## a-In–Ga–Zn–O with cation ratio In:Ga:Zn = 3:2:1, Zn atom (bonded to 5 O; to 4 O without the defect; 2.34 Å from the defect) at interstitial H (charge -1; as a hydroxyl; nearest metals Zn at 2.3 Å, Ga at 2.5 Å, In at 2.7 Å, In at 2.7 Å and In at 2.7 Å)
r2SCAN meta-GGA results
remark: not checked against measurements; a learned potential made the glass; it may ionize in a larger cell; metals trap two of the electrons, and in HSE06 such forms are almost never as stable as charge +1; includes a lasting rearrangement of the glass; without the cell's charged background, about 0.2 eV higher per unit of positive charge; with the core hole its sign may differ
initial-state Zn 1s binding-energy shift (relative to its element's mean in the defect-free film): -0.19 eV
initial-state Zn 1s binding-energy shift (relative to the same atom without the defect): -0.44 eV

## Si, substitutional indium impurity complexed with a substitutional tin impurity, charge 0, spin 1/2, about C3v symmetry, nucleus: Sn with 3 Si at 2.52 Å and 1 In at 2.80 Å, part of the defect and with the most spin
DD-PBE0 on HSE06 geometries results
net spin on the atom (in its Voronoi cell): 0.221 electrons